DFT results

Q: What does PBEsol give for Y3Cu4Si2 [C2/m, No. 12]?
A: The softest optical mode frequency at q = 0 (negative if unstable) is 47.32 cm⁻¹.

Q: What does HSE06 give for Mg2GeSi2O8(001) [C2/m, No. 12] (thickness t = 15.2 Å)?
A: The theoretical band gap Eg is 4.24 eV.

Task: estimate the BEEF-vdW result for PbSnSe2(001) [Cmmm, No. 65] (thickness t = 15.1 Å).
Answer: EA 3.90 eV

Task: estimate the LDA result for NaBeP [P-6m2, No. 187] (remark: doubtful: it includes the strain energy of another functional's geometry).
Answer: ΔHf -0.45 eV per atom

Q: What does r2SCAN give for the (100) surface of CaPd2PAs [I4mm] (4.2 Å film)?
A: The avg. NN distance rNN is 2.458 Å, the film thickness measured between the outermost atomic centers is 2.791 Å and the shortest interatomic distance d_min is 2.331 Å.

Q: What does r2SCAN+SOC give for MgLaRhGe2(100) [I-4m2, No. 119] (thickness t = 12.5 Å)?
A: The electronic DOS in a window of about ±0.2 eV centered on the Fermi energy is 0.528 states/eV per atom.

Q: What does MACE-MPA-0 (machine-learned potential) give for ordered KO3I0.5Cl0.5 [Pm, No. 6]?
A: The mean atomic volume is 20.3 A^3/atom.

Q: What does r2SCAN give for neutral antisite C on the Ge sublattice (site 2 of 5) in Sn3Si5C3Ge5 [Pm, No. 6] (32-site supercell, all Δμ = 0 relative to the elemental phases)?
A: The formation energy is 1.68 eV.

Q: What does PBEsol give for the (010) surface of GdSeO3Cl [Pnma] (7.0 Å film)?
A: The γ_surf is 0.37 J/m2.

Task: estimate the PBEsol result for Sc2Zr2O7 [C2/m].
Answer: ΔHf -3.43 eV per atom

Task: estimate the HSE06 result for the (100) surface of AgPbSeF [P4/nmm] (8.2 Å film).
Answer: EA 3.05 eV

Q: What does PBEsol give for Ni substituting for Ru (13-fold site) in NbRu3Si2 [P4/mmm, No. 123] (sublattice concentration 1/12)?
A: The electronic DOS in a window of about ±0.4 eV centered on the Fermi energy is 0.521 states/eV per atom.

Task: estimate the vdW-DF3-opt2 result for Zr4Ti2NbBi [Amm2, No. 38].
Answer: electronic DOS in a window of about ±0.4 eV centered on the Fermi energy 1.196 states/eV per atom and ΔE_mix vs. Amm2 Ti6NbBi and Amm2 Zr6NbBi 13.23 meV atom⁻¹

Task: estimate the MACE-MPA-0+D3(BJ) (machine-learned potential) result for ScBiO4 [P2/c].
Answer: bulk modulus 144 GPa

Q: What does PBEsol give for the (101) surface of CoPd4Al5 [P4/mmm] (5.8 Å film)?
A: The work function Φ is 4.26 eV.

Task: estimate the r2SCAN+rVV10 result for W2VSnS8 [Cm, No. 8].
Answer: electronic DOS in a window of about ±0.4 eV centered on the Fermi energy 0.420 states/eV per atom